Within optPBE-vdW, GeSc2 (P-3m1) is found to have an elastic constant C44 of 8.72 GPa.
Within DFT-PBEsol, As4Sn3Y (Pm-3m) is found to have an energy of formation of -0.40 eV per atom.
Within HSE12s, CoIr3Nb2 (C2/m) is found to have a density of states within about 0.4 eV of the Fermi level of 0.633 states/eV per atom, a spin polarisation near the Fermi level of -7.04 % and a largest spin moment on one atom of 2.396 μB.
Within DFT (LDA), Mo3Ni (Pm-3n) is found to have an energy of formation of 0.02 eV per atom.
In4PAs2Sb (R3m) was studied in DFT (r2SCAN) (remark: doubtful), where its lattice thermal conductivity along the c axis at 300 K equals 10.35 W/(m K).
Within vdW-DF-cx, BrClLuScTe2 (Pmm2) (biaxially strained by -1.5% in the (001) plane) is found to have a computed smallest direct gap of 0.695 eV.
Sr2TeBr2 (R-3m) (+1.5% uniaxial strain along [0001]) was studied in DFT (LDA), where its lowest optical phonon at the zone centre (negative if imaginary) equals 55.35 cm⁻¹.
Within DFT-PBEsol, Cs2Cd2SnTe4 (C2/m) (-1% uniaxial strain along [100]) is found to have a computed smallest direct gap of 1.332 eV.
Within PET-MAD-S 1.6 (machine-learned potential), CsS2Sc (P63/mmc) is found to have an elastic constant C44 of 23.98 GPa, a Poisson's ratio (Hill average) of 0.262, a longitudinal speed of sound in a polycrystal of 4.743 km/s, a transverse speed of sound in a polycrystal of 2.695 km/s and an elastic Debye temperature of 301.4 K.
HgZn3SeTe3 (Pmm2) (+3.38% shear strain between [100] and [010]) was studied in WC, where its computed smallest direct gap equals 0.189 eV.
Within DFT (r2SCAN), LiO4SbZn (I-4) (remark: doubtful) is found to have a hole mass (harmonic mean over directions) of 4.806 m_e.
Within PET-OMAD-S (machine-learned potential), Ti2RuZn (P4/mmm) (-1% uniaxial strain along [001]) is found to have a lowest optical phonon at the zone centre (negative if imaginary) of 146.2 cm⁻¹.
zinc-blende magnesium sulfide was studied in MACE-MPA-0 (machine-learned potential), where its energy of formation equals -1.42 eV per atom. When MgS (Fm-3m) is measured, the formation enthalpy is -347 kJ/mol (298 K).
Al4HfTa2 (I4/mmm) was studied in hybrid DFT (HSE06), where its shear modulus (Hill average) equals 100.1 GPa, its Young's modulus (Hill average) equals 244.8 GPa, its elastic constant C11 equals 253.5 GPa, its elastic constant C12 equals 110.6 GPa, its elastic constant C13 equals 74.31 GPa and its elastic constant C33 equals 300.3 GPa.
AuNbTaTi (P4mm) (same cell size and shape as HfTiNbAu) was studied in PET-OMat-S (machine-learned potential) (remark: without LO-TO splitting), where its top optical phonon equals 227 cm⁻¹.
NaMgCuSe2 (P2/c) was studied in MACE-MPA-0 (machine-learned potential), where its lowest optical phonon at the zone centre (negative if imaginary) equals -42.63 cm⁻¹.
Within PET-OMAD-S (machine-learned potential), Cu3KNa2P2 (R-3m) (remark: without LO-TO splitting) is found to have a top optical phonon of 386 cm⁻¹.
Within MACE-MPA-0 (machine-learned potential), yttrium orthoaluminate (P3m1) (-3% equibiaxial strain in (0001), other strain components zero) is found to have an energy relative to the unstrained cell of 28.06 meV/atom and a mean in-plane stress, positive in tension of -12.11 GPa.
CuInMgS2Te (Cm) was studied in DFT (r2SCAN), where its volume equals 24.7 Å³ per atom.
Within r2SCAN+rVV10, Ca2LaNbO6 (R3) (biaxially strained by -2% in the (0001) plane) is found to have a volume of 14.0 Å³ per atom.
AlGaNP (R3m) (biaxially strained by +0.5% in the (0001) plane) was studied in hybrid DFT (HSE06), where its volume equals 15.6 Å³ per atom.
HgPb3S3Se (R3m) was studied in DFT-PBEsol, where its computed band gap equals 0.44 eV.
Within hybrid DFT (HSE06), HfPdAl2 (P4/mmm) (remark: without LO-TO splitting) is found to have a top optical phonon of 325 cm⁻¹.
CHfSV (P-6m2) was studied in vdW-DF2, where its volume equals 14.1 Å³ per atom.